DFT results

When the reaction Me-amd* + O* → CH3NC(CH2)NCH3* + OH* on Ru(10-11) (Me-amd: N,N'-dimethylacetamidinate) is calculated with rev-vdW-DF2 (remark: this method missed its lab check; the barrier may be too low, as DFT didn't follow the whole path), the activation energy relative to the separately adsorbed reactants is 1.31 eV.

We ran rev-vdW-DF2 on the reaction MoO2Cl2* + Al* → MoO2Cl* + AlCl* on the Mo(111) surface (remark: this method missed its lab check) and found that its activation energy relative to the separately adsorbed reactants is 0.53 eV.

We ran optB88-vdW//rev-vdW-DF2 on the reaction CH3C(N)NC(CH2)O* + O* → CH3C(N)NC(CH)O* + OH* on the Cu(111) surface (remark: the same calculation in rev-vdW-DF2 missed its lab check) and found that its activation energy relative to the separately adsorbed reactants is 1.26 eV.

When the reaction cyclo[CCCH2CH2CCHCHCH2]* + O* → cyclo[CCCH2CHCCHCHCH2]* + OH* on Rh(211) is calculated with RPBE//rev-vdW-DF2, the activation energy relative to the separately adsorbed reactants is 1.35 eV.

We ran RPBE//rev-vdW-DF2 on the reaction CH2CHCHCH2O* + O* → CH2CHCHCHO* + OH* on the Ir(211) surface and found that its activation energy relative to the separately adsorbed reactants is 2.47 eV.

We ran RPBE//rev-vdW-DF2 on the reaction TaCl5* + SiI3* → TaCl4* + SiClI3* on Si-terminated TaSi2(10-12) (remark: further bonds break past the saddle) and found that its activation energy relative to the separately adsorbed reactants is 1.22 eV.